DFT results

Q: What does r²SCAN give for nitrogen in an interstitial position in monoclinic HfO$_{2}$ (spin-polarized, total moment 1 μB at charge state 0 and 0 μB at charge state -1) (remark: such values missed their lab check)?
A: The PL band width W(0 K) for electron capture by the 0 state is 0.52 eV.

Task: estimate the HISS result for the silicon self-interstitial in 4H-SiC (spin-polarized, total moment 1 μB at charge state +1 and 0 μB at charge state 0) (remark: a lower state was found; one charge is never the lowest (negative U); such values missed their lab check).
Answer: PL band width W(0 K) for electron capture by the +1 state 0.41 eV and luminescence band width at 0 K for capture of a hole by the defect with charge 0 0.44 eV

Q: What does r²SCAN give for a complex of a monovacancy and indium on a lattice site in c-Si (spin-polarized, total moment 1 μB at charge state 0 and 2 μB at charge state -1) (remark: it has rearranged away from the named sites; the spin is unsure; such values missed their lab check)?
A: The PL band width W(0 K) for electron capture by the 0 state is 0.06 eV and the luminescence band width at 0 K for capture of a hole by the defect with charge -1 is 0.06 eV.

Q: What does r²SCAN give for a complex of a nitrogen vacancy and calcium at the gallium position in wurtzite GaN (space group P6$_{3}$mc) (spin-polarized, total moment 0 μB at charge state +2 and 1 μB at charge state +1) (remark: such values missed their lab check)?
A: The PL band width W(0 K) for electron capture by the +2 state is 0.39 eV.

Task: estimate the HSE result for palladium at the silicon position in beta-Si$_{3}$N$_{4}$ (spin-polarized, total moment 1 μB at charge state +1 and 2 μB at charge state 0) (remark: the spin is unsure; such values missed their lab check).
Answer: PL band width W(0 K) for electron capture by the +1 state 0.46 eV

Task: estimate the r²SCAN result for phosphorus at the silicon position in alpha-quartz SiO$_{2}$ (space group P3$_{2}$21) (total spin moment of 1 μB in the 0 charge state and 0 μB in the -1 charge state, with a metastable structure in the -1 charge state) (remark: one charge is never the lowest (negative U); such values missed their lab check).
Answer: luminescence band width at 0 K for capture of a hole by the defect with charge -1 0.74 eV

Task: estimate the r²SCAN result for iridium at the aluminum position in α-Al$_{2}$O$_{3}$ (spin-polarized, total moment 1 μB at charge state +1 and 0 μB at charge state 0) (remark: such values missed their lab check).
Answer: PL band width W(0 K) for electron capture by the +1 state 0.70 eV

Task: estimate the HSE result for an oxygen vacancy in ZrHfO$_{4}$ (space group Pc) (O position, neighbour shell 2 Hf + 2 Zr averaging 2.19 Å, spin moment 1 μB at q = -1, 0 μB at q = -2) (remark: the host also self-traps holes; such values missed their lab check).
Answer: luminescence band width at 0 K for capture of a hole by the defect with charge -2 0.47 eV